Simulation summary

Calculations on SiO2: α-quartz with 1 F, 2 Ge and 2 O added, and 2 Si removed, in charge state −1, structure 0da244 with r2SCAN yield an energy relative to the starting structure of -1.94 eV. With r2SCAN, we obtain for Ni2ZrAl [P63/mmc, no. 194] (without spin polarization) a volume of 14.4 Å³ per atom. Calculations on Th3GeO8 [I-42m, no. 121] with HSE06 yield a calculated bandgap energy of 5.70 eV. With B3LYP-D3(BJ), we obtain for (dimethylamino)trimethylsilane (DMATMS) at 380 °C a reaction energy (oxide surface) of -0.83 eV. Calculations on the LaPtInSn2 (112) surface [P4/nmm, no. 129] with RPBE (remark: relaxed again to a volume 8% larger than its try's) yield a ΔE_CH3* (RPBE) of 0.79 eV. With r2SCAN, we obtain for Pr5Fe2B6 [R-3m, no. 166] (remark: 4f moments left out) a magnetic moment per atom of 0.00 μB per atom. Calculations on the orthorhombic BiVO4 (001) surface with band alignment in G0W0 (on r²SCAN's bands) yield an E_vac − E_VBM at the G0W0 level of 8.35 eV and an E_vac − E_CBM (G0W0, most stable face) of 4.42 eV. With r2SCAN, we obtain for BaB4O7 [Pmn21, no. 31] a ρ_calc of 4.56 g/cm3, an energy above the lowest-energy combination of other phases of -13 meV/atom and an energy of cohesion of 6.70 eV per atom. As measured, BaB4O7 (monoclinic, P21/c) has a density of 3.57 g/cm³ (single crystal). With r2SCAN, we obtain for LaHCl [P4/nmm] a magnetic moment per atom of 0.00 μB per atom. Calculations on a thin H–Ge4Si1–H layer compressed by 1% and carrying 1.5×10¹³ excess electrons per square centimeter with VASP (PBE, rigid bands) yield a bandgap Stark shift of 26 meV, a V_gate of 2.25 V and a capacitance equivalent thickness of 1.75 nm. With r²SCAN+rVV10, we obtain for Sr2ThC6 [P21/c] a volume of 17.8 Å³ per atom. With r2SCAN, we obtain for Co2HfGe [Fm-3m, no. 225] a max. atomic moment of 1.19 μB, a J_s of 0.43 T, an absolute DOS spin polarization at E_F of 100 % and an E(lowest non-FM order) − E(FM) of 142 meV per magnetic atom. Calculations on the (001) surface of BaPdAl [P4/nmm] with r2SCAN yield a surface energy σ of 0.17 J m⁻². With HSE06, we obtain for NaInGeO4 [Pnma] a calculated lowest direct bandgap of 4.12 eV. With r2SCAN, we obtain for BaNiGe2 [Cmcm, no. 63] a magnetic moment per atom of 0.00 μB per atom. Calculations on Nb3Ni20B6 [Fm-3m, no. 225] with r2SCAN yield an E_f of -0.36 eV per atom. With r²SCAN+rVV10, we obtain for Cs2SnCl4 [Aea2, no. 41] an E_f of -1.88 eV per atom. Calculations on Sr2Bi2S5 [P-3m1] with r²SCAN+rVV10 yield a magnetic moment per atom of 0.00 μB per atom. With r2SCAN, we obtain for an O interstitial (O_i) in Nb5CuSn3 [P63/mcm, no. 193] an interstitial oxygen binding energy of 1.69 eV, a ΔV on adding one O atom of 11.3 Å^3 and an O-induced change in net cell magnetic moment (one atom added) of 0.00 μB. With our DFT code (PBEsol), we obtain for HfO2: polar orthorhombic HfO2 with 1 N, 1 Y and 1 H added, and 1 Hf and 1 O removed, in charge state −1, structure 5f472d an energy relative to the starting structure of -0.99 eV. Calculations on the NaNbO2 (0001) surface [P63/mmc, no. 194] with r2SCAN yield a surface energy σ of 1.15 J m⁻². Calculations on IrPS [Pca21] with r2SCAN yield a shear modulus μ of 137 GPa and an E of 335 GPa. Calculations on HF in the presence of O=C(O)C(Cl)Cl at 15000 Pa and 235 °C with PySCF (B3LYP, small basis) (remark: the pressure is the additive's, beside 1,000 Pa of HF) yield a helper TS energy on nitride of -0.35 eV, a relative contribution of the additive-assisted pathway to the total nitride etch rate of 0.57, an E(TS) on oxide with the co-reactant of 0.06 eV, a log10 etch rate (nitride, nm/min) of -2.00 and a log10 of the selectivity ratio in favor of nitride of 2.26. With HSE06, we obtain for (2/3 ML F + 1/3 ML H)/Si(111) under an applied strain of +1% an ionisation energy of 6.31 eV and an electron affinity χ of 5.26 eV. With r²SCAN+rVV10, we obtain for ZrWTc2 [Fm-3m, no. 225] a ρ_calc of 12.20 g/cm3, an energy above the lowest-energy combination of other phases of -49 meV/atom, an energy of cohesion of 7.23 eV per atom and a DOS(E_F) of 0.28 per eV per atom. Calculations on Ba2YFeO6 [Fm-3m, no. 225] with r²SCAN+U yield a J_s of 0.00 T. With r²SCAN+rVV10, we obtain for NiSe2 [P2/m, no. 10] a max. atomic moment of 0.80 μB, a J_s of 0.00 T and an absolute DOS spin polarization at E_F of 0.0 %. Calculations on Mg-doped CuScO2 (10^20.5 cm⁻³) grown at 1100 °C with an anion share of 1 and a Cu share of 1 with HSE06 with PBEsol spin-orbit and vibrational shifts yield an acceptor level above the valence band maximum of 0.256 eV. With PBE, we obtain for Ta2Se [P4/nmm, no. 129] a ρ_calc of 12.00 g/cm3, an energy above the lowest-energy combination of other phases of 3 meV/atom, an energy of cohesion of 6.75 eV per atom and a DOS(E_F) of 0.77 per eV per atom. With r2SCAN, we obtain for the CsCl-type PdBe (110) surface a surface energy σ of 1.79 J m⁻². Calculations on RhAlSi [Pnma, no. 62] with r2SCAN yield an E_f of -0.64 eV per atom. Calculations on Cu3RhCl6 [R-3, no. 148] with r2SCAN yield a ρ_calc of 3.90 g/cm3, an energy above the lowest-energy combination of other phases of 45 meV/atom and an energy of cohesion of 3.17 eV per atom.